Simulation summary

HSE06 hybrid DFT gives a vacant Ge site near the interface between a SiO2 layer and the underlying Si0.5Ge0.5(001) held at the in-plane lattice constant of Si (6.4 Å into the Si0.5Ge0.5 from interface 1, at a site bonded to 2 Ge + 2 Si) (remark: one site in one model; one charge is only metastable; a nearby site is lower; a lower state of another sort isn't counted; this method missed its lab check) a vertical level above valence band of Si0.5Ge0.5 (charge -2 to -3) of 1.10 eV, a relaxation energy after the vertical transition (charge -2 to -3) of 0.13 eV, a vertical level above valence band of Si0.5Ge0.5 (charge -3 to -2) of 0.86 eV, a relaxation energy after the vertical transition (charge -3 to -2) of 0.11 eV and a mass-weighted displacement ΔQ between the charge states (-2/-3) of 3.0 amu^½ Å.